Simulation summary

1. tetragonal AgBBr4 in I-4, No. 82: r2SCAN meta-GGA E_f -0.52 eV/atom
2. ZrSi2N4 in R-3: r2SCAN meta-GGA E_f -1.37 eV/atom
3. trigonal PtZnS2 in P-3m1, No. 164: r²SCAN+rVV10 E_f -0.47 eV/atom
4. monoclinic MgPNS2 in P21/c, No. 14: r²SCAN+rVV10 E_f -0.83 eV/atom
5. orthorhombic SiS3 in Pmma, No. 51: r²SCAN+rVV10 E_f -0.41 eV/atom
6. orthorhombic MnBe4O5 in Cmc21, No. 36: r²SCAN+U E_f -2.77 eV/atom
7. orthorhombic Cs9C2N2I7 in Immm, No. 71: r2SCAN meta-GGA E_f -1.34 eV/atom
8. orthorhombic In3O4 in Immm, No. 71: r2SCAN meta-GGA E_f -1.59 eV/atom
9. orthorhombic MoZn3O6 in Pban, No. 50: r2SCAN meta-GGA E_f -1.73 eV/atom
10. trigonal CdHoLiP2 in P-3m1, No. 164: r2SCAN meta-GGA E_f -1.04 eV/atom
11. rhombohedral SnNa in R-3m, No. 166: r2SCAN meta-GGA E_f -0.20 eV/atom; vs lab value: SnNa (I41/acd): formation enthalpy = -12 kcal/mol (298 K)
12. hexagonal IrZr3Sc3Sb2 in P-62m, No. 189: GGA-PBEsol E_f -0.74 eV/atom
13. AlSiNSeF2 in Cc: r²SCAN+rVV10 E_f -2.23 eV/atom
14. Ge5Se4S in Pnma: r²SCAN+rVV10 E_f -0.20 eV/atom
15. Y2Mn3P4 in R-3m: r²SCAN+rVV10 E_f -1.05 eV/atom
16. rhombohedral Re4La2SrO12 in R3, No. 146: HSE06 hybrid DFT E_f -2.19 eV/atom